Simulation summary

TlSbS2 (R-3m)
functional: r2SCAN+rVV10
electron effective mass: 0.18 m_0

HfSeS2 (Pm)
functional: r2SCAN+D4
electron effective mass: 0.39 m_0

potassium rhodium indium hydride K2RhInH6 (Fm-3m)
functional: r²SCAN
electron effective mass: 0.26 m_0

ordered Mg0.5Cd0.5Br2 (R-3m)
functional: r²SCAN
electron effective mass: 0.39 m_0

titanium tin oxide TiSnO3 (R-3)
functional: r²SCAN
electron effective mass: 1.76 m_0

lithium magnesium oxide Li2Mg4O5 (P-3m1)
functional: r²SCAN
electron effective mass: 0.43 m_0

YInSb2O8 (P-31m)
functional: r²SCAN
electron effective mass: 0.40 m_0

ZrIBr (Pnma)
functional: r²SCAN
electron effective mass: 1.06 m_0

cadmium gallium aluminum telluride CdGaAlTe4 (I-4)
functional: r2SCAN+rVV10
electron effective mass: 0.34 m_0

cubic double perovskite Rb2NaBiF6
functional: r²SCAN
electron effective mass: 1.77 m_0

Cs2CuScI6 (Fm-3m)
functional: r2SCAN+rVV10
electron effective mass: 0.63 m_0

aluminum sulfide AlS (R3m)
functional: r2SCAN+rVV10
electron effective mass: 0.57 m_0

lithium bismuth oxide LiBiO2 (P21/m)
functional: r2SCAN+rVV10
electron effective mass: 0.37 m_0

rubidium sodium thallium iodide Rb2NaTlI6 (Fm-3m)
functional: r2SCAN+rVV10
electron effective mass: 0.19 m_0

cesium sodium bismuth bromide Cs2NaBiBr6 (Fm-3m)
functional: r2SCAN+rVV10
electron effective mass: 0.47 m_0

PbSiTeO6 (P312)
functional: r²SCAN
electron effective mass: 0.52 m_0

potassium lead tantalum oxide KPb2Ta3O10 (P4/mmm)
functional: r²SCAN
electron effective mass: 0.46 m_0

CdInAlTe4 (I-4)
functional: r2SCAN+rVV10
electron effective mass: 0.20 m_0

zinc chloride ZnCl2 (R-3m)
functional: r2SCAN+rVV10
electron effective mass: 0.58 m_0

Cs3TlCl4 (Fmm2)
functional: r²SCAN
electron effective mass: 1.13 m_0

CsCu3S2 (P-3m1)
functional: r2SCAN+rVV10
electron effective mass: 0.45 m_0

Li8SnO6 (R-3)
functional: r²SCAN
electron effective mass: 0.64 m_0

Ca3In2As4 (Pnnm)
functional: r2SCAN+rVV10
electron effective mass: 0.13 m_0

Na2CrSe2 (Ibam)
functional: r2SCAN+rVV10
electron effective mass: 4.36 m_0

KH2SI (Pmma)
functional: r2SCAN+rVV10
electron effective mass: 0.44 m_0

zinc indium sulfide Zn2In2S5 (R3m)
functional: r2SCAN+rVV10
electron effective mass: 0.19 m_0

MnGe3Te4 (P3m1)
functional: r2SCAN+rVV10
electron effective mass: 0.58 m_0

In2GeSiO6 (P-31c)
functional: r²SCAN
electron effective mass: 0.31 m_0

lithium zirconium oxide Li6Zr2O7 (C2/c)
functional: r²SCAN
electron effective mass: 1.01 m_0

lithium magnesium oxide Li2Mg2O3 (P-3m1)
functional: r²SCAN
electron effective mass: 0.48 m_0

GePSe (C2)
functional: r2SCAN+rVV10
electron effective mass: 0.86 m_0

strontium tin oxide Sr2SnO4 (Cmce)
functional: r²SCAN
electron effective mass: 0.41 m_0